{"compound": "Ga5As2Sb3", "space_group": "R3m", "method": "r2SCAN", "calculated bandgap [eV]": 0.00}
{"compound": "Li7Ni2", "space_group": "P-31m", "method": "PBEsol", "mean atomic volume [Å³ per atom]": 14.0}
{"compound": "FePb2SeTe2", "space_group": "C2/m, no. 12", "method": "PBEsol", "remark": "doubtful: the cells may differ in a second way, such as a distortion that only some of them made, so their differences needn't come from the stated change", "mean NN distance [Å]": 2.720, "lattice parameter a [Å]": 7.512, "b lattice parameter [Å]": 12.71, "c lattice constant [Å]": 7.630, "β (conventional cell) [deg]": 113.7, "mean distance between the lead site and the 6 closest atoms [Å]": 3.153}
{"compound": "vanadium indium nitride V3InN", "space_group": "Pm-3m, no. 221", "method": "PET-OMAD-S (machine-learned potential)", "GH [GPa]": 78.81, "Hill-averaged Young's modulus [GPa]": 207.9, "elastic tensor component C11 [GPa]": 320.3, "elastic tensor component C12 [GPa]": 127.3, "elastic tensor component C44 [GPa]": 68.83, "Poisson's ratio (Voigt–Reuss–Hill average)": 0.319}
{"compound": "Fe6CSi2", "space_group": "P-62m, no. 189", "system": "ferromagnetically ordered", "method": "r2SCAN+rVV10", "DOS within ~0.2 eV of EF [states/eV per atom]": 0.372, "degree of spin polarisation around EF [%]": -61.51, "maximum local spin moment [Bohr magnetons]": 2.399}
{"compound": "In2AlSbAs2", "space_group": "P-3m1, no. 164", "method": "revTPSS", "DOS within ~0.2 eV of EF [states/eV per atom]": 0.443}
{"compound": "Sr9Cd4Bi9", "space_group": "Pbam", "system": "-1% biaxial strain in the (010) plane", "method": "PBEsol", "DOS within ~0.4 eV of EF [states/eV per atom]": 0.266, "energy relative to the unstrained structure [meV per atom]": 1.261, "average of the two in-plane principal stresses (tension taken as positive) [GPa]": -0.642}
{"compound": "Cu5PO4Te", "space_group": "P4/nmm, no. 129", "method": "BEEF-vdW", "lowest optical-branch frequency at the BZ center (negative for an imaginary mode) [cm⁻¹]": -28.86}
{"compound": "Mn-Al compound Mn5Al6", "space_group": "Immm, no. 71", "method": "PBEsol+SOC", "calculated bandgap [eV]": 0.00}
{"compound": "Sn6SSeTe4", "space_group": "Cm, no. 8", "method": "HSE06", "mean atomic volume [Å³ per atom]": 30.8}
{"compound": "InSe (indium monoselenide)", "space_group": "C2/m, no. 12", "experiment": "InSe (rhombohedral, R3m): smallest direct gap = 1.35 eV", "method": "HSE06+D3", "remark": "doubtful: the k-points may have missed a band edge, or a crossing of bands", "calculated lowest direct band-gap energy E_dir [eV]": 2.204}
{"compound": "rubidium nickel lead oxide Rb2NiPbO4", "space_group": "P2/m, no. 10", "method": "r2SCAN", "mean atomic volume [Å³ per atom]": 15.0}